First-principles data

crystal, system, theory, remark, result
oxygen in-diffusion at Rh(110), "oxygen at 1.6 atoms per nm², moving from its lowest energy minimum at depths up to 2.15 Å to its lowest at depths of 2.15 to 4.3 Å", rev-vdW-DF2 + harmonic transition-state theory, -, log10 of the rate constant in s⁻¹ (200 °C) -0.7; log10 of the rate constant in s⁻¹ (300 °C) 1.7; log10 of the rate constant in s⁻¹ (400 °C) 3.4
acid dissociation equilibrium C6H9N3O2 ⇌ H⁺ + C6H8N3O2⁻ in aqueous solution, "ligand, in any protonation state: L-histidinate", ωB97M-V/SMD//B3LYP-D4 with 12 explicit outer waters, the method's mean absolute error on like measurements is 1.1 log units, pKa at 25 °C 9.9; standard Gibbs energy of reaction at 25 °C 56.5 kJ/mol
amorphous indium gallium zinc oxide with an atomic ratio of In:Ga:Zn = 2:1:1, "O atom (bonded to 1 In, 1 Ga and 1 Zn; 3.04 Å from the defect) at an O vacancy holding two H (charge +2; as one H on metal and a hydroxyl; the missing O was bonded to 1 In, 1 Ga and 1 Zn; nearest metals Ga at 1.8 Å, Zn at 2.1 Å, In at 2.1 Å, Ga at 3.0 Å and Zn at 3.6 Å)", r2SCAN meta-GGA, "not checked against measurements; a learned potential made the glass; includes a lasting rearrangement of the glass; without the cell's charged background, about 0.2 eV higher per unit of positive charge; with the core hole its sign may differ", initial-state O 1s binding-energy shift (relative to its element's mean in the defect-free film) 0.08 eV; initial-state O 1s binding-energy shift (relative to the same atom without the defect) 0.29 eV
aqueous oxidation of the Ge-Ge bond of GeH(SiH3)2-GeH3 (a cluster model of SiGe) by HO2⁻, "extra explicit H2O: 3, etchant: 1 mol/L, reaction type: multistep oxidation", ωB97M-V/C-PCM//B3LYP-D4, this method missed its lab check; the change with temperature is unreliable; ωB97M-V's barriers for Ge and SiGe are far above those from measured etch rates, "log10 of the Eyring rate per bond in s⁻¹ (80 °C, 1 mol/L of etchant) -5.4"
Σ17 (223)[1-10] symmetric tilt grain boundary in CsCl-type RhAl, -, r2SCAN meta-GGA, -, shortest Al-Al distance 2.41 Å; shortest Al-Rh distance 2.41 Å; shortest Rh-Rh distance 2.74 Å
interstitial H near the SiO2/Si(111) interface, "d = 1.2 Å from interface 2 into a-SiO2, bonding: 1 O (q = +1), 1 Si (q = -1)", TASK, one site in one model; the same calculation in HSE06 missed its lab check, transition level above valence band of Si (+1/-1) 0.31 eV
amorphous indium gallium zinc oxide with an atomic ratio of In:Ga:Zn = 5:1:3, "In atom (bonded to 5 O; 2.47 Å from the defect) at an O vacancy holding one H (charge -1; as H on metal; the missing O was bonded to 3 In and 1 Zn; nearest metals In at 1.7 Å, Zn at 2.1 Å, In at 2.5 Å, In at 2.6 Å and In at 3.4 Å)", LAK on r2SCAN geometries, "such values missed their lab check, which had only other elements; a learned potential made the glass; it may ionize in a larger cell; metals trap two of the electrons, and in HSE06 such forms are almost never as stable as charge +1", quadrupole coupling C_Q of ¹¹⁵In 188 MHz
V_O + N near the interface of a-Al2O3 on a-InGaZn4O7, "d_int = 0.1 Å (in a-Al2O3, from interface #1)", TASK, one site in one model; one charge is only metastable; the glass itself may hold the carrier; includes a wider rearrangement of the stack; the same calculation in HSE06 missed its lab check, transition level above valence band of amorphous InGaZn4O7 (+3/+2) -0.18 eV
(0001)-oriented wurtzite ZnO between short-circuited oxygen-terminated RuO2(101) electrodes, "8 cation planes thick, rutile RuO2 strained to fit the film, abrupt single-domain model, planes counted from the interface that the polarization points away from", r2SCAN+rVV10, not checked against measurements, out-of-plane polar cation-anion offset in cation plane 7 0.59 Å; out-of-plane polar cation-anion offset in cation plane 8 0.60 Å
AlH(CH3)F(ads) → AlHF(ads) + CH3(ads) on Al3Ta(110) with Al termination, -, r2SCAN+rVV10//rev-vdW-DF2, the same calculation in rev-vdW-DF2 missed its lab check, activation barrier from the adsorbed reactant 0.98 eV; energy of the transition state relative to the gas-phase reactant -1.34 eV
otherwise H-terminated Ge(110), "reaction CH3* + H* → CH4(g) (recombinative desorption) at two bonded surface atoms (Ge-CH3 and Ge-H), 1.36 nm² surface cell", r2SCAN+rVV10, the surface rearranged as it relaxed, C-H distance at the transition state (a bond that the reaction forms) 1.56 Å; Ge-C distance at the transition state (a bond that the reaction breaks) 2.19 Å; Ge-H distance at the transition state (a bond that the reaction breaks) 1.95 Å; lower bound on the transition state's imaginary frequency 1236 cm-1
"2-atom W cluster on CH3-terminated Si(111), with one CH3 per top-layer Si atom", "lowest-energy isomer identified, without surface reaction", DFT (PBEsol), the same calculation in r2SCAN+rVV10 missed its lab check, energy per atom relative to the bulk metal 6.09 eV; binding energy per atom against free atoms (positive if bound) 3.05 eV
gas-phase dissociative electron attachment e⁻ + AlMe2(SMe) → AlMe2 + SMe⁻, -, CCSD(T)//ωB97X-D3(BJ), not checked against measurements, thermochemical threshold energy at 0 K 2.17 eV
"indium zinc oxide (amorphous, 1 In per 3 Zn)", "In atom (bonded to 6 O; 2.66 Å from the defect) at interstitial H (charge +1; as a hydroxyl; nearest metals Zn at 2.4 Å, Zn at 2.4 Å, Zn at 2.4 Å, In at 2.5 Å and In at 2.7 Å)", r2SCAN meta-GGA, "not checked against measurements; a learned potential made the glass; without the cell's charged background, about 0.2 eV higher per unit of positive charge; with the core hole its sign may differ", initial-state In 1s binding-energy shift (relative to its element's mean in the defect-free film) 0.53 eV; initial-state In 1s binding-energy shift (relative to the same atom without the defect) 0.20 eV
cyclo[CCCCHCHCH] adsorbed on Si/Ti-terminated C54-TiSi2(131) (axes a < b < c), -, rev-vdW-DF2, -, shortest bond from adsorbate C to surface Si 1.85 Å; shortest bond from adsorbate C to surface Ti 2.08 Å; longest C-C bond length within the adsorbate 1.44 Å; longest C-H bond length within the adsorbate 1.10 Å
"indium zinc oxide (amorphous, 1 In per 1 Zn)", "In atom (neighbours O at 2.02, 2.12, 2.13, 2.17 and 2.23 Å; nearest metal In at 3.22 Å; 2.8 Å from the defect) at interstitial H (charge +1; as a hydroxyl; nearest metals In at 2.6 Å, In at 2.6 Å, In at 2.7 Å, In at 2.8 Å and In at 2.8 Å)", r2SCAN ΔSCF, "not checked against measurements; a learned potential made the glass; includes a lasting rearrangement of the glass; without the cell's charged background, about 0.2 eV higher per unit of positive charge", core-level In 3d binding-energy shift (relative to its element's mean in the defect-free film) 0.27 eV